Computed values

rSCAN gives MoGaB4 (No. 191) a formation energy of 0.04 eV/atom. PBEsol gives KNa3Cu2As2 (No. 6) a formation energy of -0.31 eV/atom. rSCAN predicts that TaAl (No. 65) has a density of states within about 0.2 eV of the Fermi level of 0.367 states/eV per atom and a mean Fermi velocity of 6.179 10⁵ m/s. PBEsol gives YFe2Al2C (No. 123) a density of states within about 0.4 eV of the Fermi level of 0.548 states/eV per atom and a highest zone-centre vibration of the computed cell of 734.4 cm⁻¹. r2SCAN predicts that TiNbPd4 (No. 47) has a density of 10.21 g/cm³, a mean distance to the nearest neighbour of 2.745 Å, a lattice constant a of 2.895 Å, a lattice constant b of 3.752 Å, a lattice constant c of 8.482 Å and a mean distance from the Ti site to its 12 nearest neighbours of 2.777 Å. PET-OMAD-S (machine-learned potential) gives TaNb2Mo2Rh (No. 107) (pressure: 4 GPa) (remark: without LO-TO splitting) a highest zone-center phonon frequency of 260 cm-1. rigid-ion Morse (force field) predicts that manganese(II) metasilicate (MnSiO3) (No. 148) (-0.8% (0001) biaxial strain) (remark: without LO-TO splitting) has a highest zone-center phonon frequency of 909 cm-1. PBEsol gives PbMg2ZnSe4 (No. 6) (keeping the PbCd2ZnSe4 lattice) (remark: without LO-TO splitting) a highest zone-center phonon frequency of 272 cm-1. HSE06 predicts that Ti2GeO (R-3m) has a density of states within about 0.2 eV of the Fermi level of 0.518 states/eV per atom and a mean Fermi velocity of 3.725 10⁵ m/s. PET-MAD-S 1.6 (machine-learned potential) predicts that Ga5P2As3 (No. 160) has a volume of 21.8 Å³/atom. r2SCAN gives 2H-copper(I) aluminate (pressure: 12 GPa) a lowest optical phonon at the zone centre (negative if imaginary) of 68.07 cm⁻¹, a mean lattice thermal conductivity at 300 K of 94.11 W/(m K), a lattice thermal conductivity across the c axis at 300 K of 90.59 W/(m K), a lattice thermal conductivity along the c axis at 300 K of 101.1 W/(m K) and a mean lattice thermal conductivity at 300 K with a single isotope of each element of 95.86 W/(m K). Measurements on CuAlO2 (delafossite, R-3m) at ambient pressure find a thermal conductivity of 3.5 W/(m K) (298 K, bulk material) and a thermal conductivity of 3.5 W/(m K) (298 K). vdW-DF3-opt2 predicts that AlGa (No. 166) (keeping the MgGa lattice) has a density of states within about 0.2 eV of the Fermi level of 0.385 states/eV per atom and a mean Fermi velocity of 13.68 10⁵ m/s. r2SCAN predicts that Tl2SnCd2Te4 (No. 12) has a volume of 34.1 Å³/atom. HSE06+D3(BJ) predicts that boron monoselenide (BSe) (No. 166) (+1.6% (0001) biaxial strain) has a volume of 15.8 Å³/atom. PBEsol+DMFT predicts that FeRuRh10 (No. 12) (remark: not the ground state) has a calculated band gap of 0.00 eV. LDA predicts that GeTiO4 (No. 13) has a calculated smallest direct gap of 2.571 eV. HSE06 predicts that In2GaNSb2 (No. 156) (-1.5% (11-20) biaxial strain) has a calculated band gap of 0.00 eV. r2SCAN predicts that PtGa (No. 221) has a volume of 14.8 Å³/atom. PBEsol predicts that ZrAu5Sb (No. 123) has a calculated band gap of 0.00 eV. PBEsol gives LiLa2AuO2Te2 (P-4m2) (+1.5% biaxial strain in the (001) plane) a calculated smallest direct gap of 1.290 eV. PBEsol predicts that PbCdSn2Se4 (No. 10) (+0.8% (001) biaxial strain) has a volume of 26.1 Å³/atom. PBEsol gives Cs3Li2I5 (No. 44) a static dielectric constant of 7.8. PBEsol gives Ag2CdSiSTe3 (No. 8) a formation energy of -0.19 eV/atom. PBEsol gives MgZnCdHgSe4 (No. 82) (remark: doubtful) a mean electronic relative permittivity of 7.905 and a long-wavelength refractive index (mean over directions) of 2.812. HSE06 gives In3Al2GaP5Bi (Cm) a hole mass (harmonic mean over directions) of 0.206 m_e and an energy of mixing from In3Al3P5Bi and In3Ga3P5Bi in the Cm structure of 1.091 meV/atom. PET-OMat-S+D3(BJ) (machine-learned potential) predicts that NaSnAs (P3m1) (remark: without LO-TO splitting) has a highest zone-center phonon frequency of 212 cm-1. OFR2 gives Ti3Te (No. 223) a density of states within about 0.2 eV of the Fermi level of 1.484 states/eV per atom. rVV10 gives Zr3S2Se4 (P-3m1) a lowest optical phonon at the zone centre (negative if imaginary) of 21.58 cm⁻¹. PET-OMAD-S (machine-learned potential) gives chalcopyrite MgGeSb2 a volume of 31.1 Å³/atom. B1WC gives InGaAlN3 (P3m1) (-3% biaxial strain in the (11-20) plane) a calculated smallest direct gap of 2.015 eV. PBEsol+U gives TaBiV2O10 (No. 38) a lowest optical phonon at the zone centre (negative if imaginary) of -36.60 cm⁻¹. HSE06 predicts that SnZn4Se5 (No. 44) has a calculated smallest direct gap of 1.799 eV.